Computed values

Sc3MnAl3Sn2 in P-62m, hexagonal was studied in DFT (r2SCAN), where its ΔHf equals -0.50 eV per atom.